{"compound": "reaction HCOOH* → HCO* + OH* on Ru(0001) precovered with 1.3 hfac per nm²", "system": "1.59 nm² cell, hfac: hexafluoroacetylacetonate", "method": "rev-vdW-DF2", "remark": "this method missed its lab check on clean surfaces' barriers; any barrier to entering the layer is left out", "energy of the transition state relative to the gas-phase reactant [eV]": -0.74}